Simulation summary

formula, space group, functional, total magnetic moment per atom [μB/atom]
tetragonal ZnMn3Sr2Ge4, "P-4m2, No. 115", r2SCAN, 0.39
monoclinic GeSi2N4, "P21/m, No. 11", r2SCAN, 0.00